Calculated properties

C₅Nb₂Sc₆ in #166 by r2SCAN+rVV10 => mass density 4.36 g/cm³, cohesive energy per atom 6.65 eV/atom, electronic DOS g(EF) 0.40 per eV per atom
Ru₂SiTa in #225 by r2SCAN => mass density 11.99 g/cm³
defect chalcopyrite mercury gallium sulfide by r2SCAN => mass density 4.85 g/cm³, ΔE vs. competing phases -30 meV/atom; vs experiment: density = 5 g/cm³ (defect chalcopyrite)
Cs₃PO₄ (tricesium phosphate) in #44 by r2SCAN => mass density 4.58 g/cm³, cohesive energy per atom 4.42 eV/atom
Ni3Be2Si4 in Pnnm by r2SCAN => mass density 4.65 g/cm³, cohesive energy per atom 4.80 eV/atom, electronic DOS g(EF) 0.307 per eV per atom
BaAgCoF6 in P1 by r2SCAN+U => mass density 5.61 g/cm³
InS (indium(II) sulfide) in #225 by r2SCAN => mass density 5.45 g/cm³, ΔE vs. competing phases 167 meV/atom, cohesive energy per atom 3.22 eV/atom, electronic DOS g(EF) 0.51 per eV per atom; vs experiment: InS (Pnnm): density = 5.18 g/cm³
α-molybdenum diboride in #191 by r2SCAN => mass density 7.43 g/cm³, ΔE vs. competing phases 176 meV/atom, electronic DOS g(EF) 0.49 per eV per atom; vs experiment: density = 7.78 g/cm³ (hexagonal, theoretical density)
AlPPd₅ in #123 by r2SCAN => mass density 9.55 g/cm³, ΔE vs. competing phases -31 meV/atom, cohesive energy per atom 4.60 eV/atom, electronic DOS g(EF) 0.13 per eV per atom
Nb₂O₅ (niobia) in #35, non-spin-polarized by r2SCAN+rVV10 => mass density 4.53 g/cm³, cohesive energy per atom 6.86 eV/atom; vs experiment: Nb2O5 (phase not stated): density = 4.55 g/cm³, cohesive energy = 6.85 eV per atom (atomization enthalpy at 298 K, from measured heats, thermochemical cycle)
BaLi₂S₄Si in #121 by r2SCAN => mass density 2.90 g/cm³, ΔE vs. competing phases -9 meV/atom, cohesive energy per atom 4.31 eV/atom
Br₂F₂RbSb in #11 by r2SCAN => mass density 3.98 g/cm³, ΔE vs. competing phases 40 meV/atom, cohesive energy per atom 3.21 eV/atom